Calculated properties

Formula, Symmetry, Method, net spin moment [μB/atom]
lutetium scandium oxide, R3c, r²SCAN, 0.00
Hf7SiO16, P-4m2, r²SCAN, 0.00
YBiHf2O8, P2, r²SCAN, 0.00
HfZr2O3, P-62m, r²SCAN, 0.00
Ti3Si2, P4/mbm, r²SCAN, 0.00
PbHfO4, Pnc2, r²SCAN, 0.00
Ca2PbHfO6, P21/c, GGA-PBEsol, 0.00
Th6In2O, Fm-3m, r²SCAN, 0.06